First-principles data

formula & symmetry & system & method & remark & A$_{iso}$(²⁹Si) [MHz] & anisotropic ²⁹Si hyperfine constant b (A∥ = a + 2b) [MHz] \\
\hline
diamond cubic Si & Fd-3m & Nb$_\text{Si}$ center, charge 0, spin 1/2, about D2d symmetry, nucleus: Si with 4 Si at 2.35 to 2.36 Å, 7.7 Å from the atom with the most spin, mean of 8 alike & r2SCAN on HSE06 geometries & the isotropic part lacks core polarization & -1.51 & 0.08 \\
beta-Si3N4 & P63/m & C on N's site next to P on Si's site, charge +1, spin 1/2, on the N site with 3 Si at a mean 1.73 Å, about Cs symmetry, nucleus: Si with 3 N at 1.72 to 1.73 Å and 1 C at 1.84 Å, 1.84 Å from the atom with the most spin, mean of 2 alike & PBEsol on HSE06 geometries & the isotropic part lacks core polarization & 25.6 & 0.67 \\
quartz (SiO$_{2}$) & P3$_{2}$21 & B$_\text{Si}$-Sn$_\text{Si}$ complex, charge 0, spin 1/2, about C1 symmetry, nucleus: Si with 4 O at 1.61 to 1.63 Å, 3.86 Å from the atom with the most spin & HSE06 & the isotropic part lacks core polarization & 1.15 & -0.17 \\
4H-SiC & - & O$_\text{i}$-O$_\text{i}$ complex, 4H polytype, charge +1, spin 1/2, about Cs symmetry, nucleus: Si with 4 C at 1.81 to 1.89 Å, 1.81 Å from the atom with the most spin, mean of 2 alike & r2SCAN on HSE06 geometries & this charge is never the stable one; the isotropic part lacks core polarization & 27.5 & 1.27 \\